First-principles data

At the r2SCAN+rVV10 level, the reaction [C4H9S]* + MoCl5 → Cl* + [C4H9S]MoCl4 at a full inhibitor layer of butanethiol (bound by BuSH → C4H9S* + H*; 0.8 per nm²) on bare amorphous HfO₂ surface (simulation cell cross-section 1.19 nm²) (remark: one patch of a glass that a learned potential made) shows a Bader charge of the reacting Hf atom at the transition state of 2.69 e, a Bader charge of the reacting S atom at the transition state of -0.38 e, a Bader charge of the reacting Mo atom at the transition state of 2.02 e and a Bader charge of the reacting Cl atom at the transition state of -0.54 e.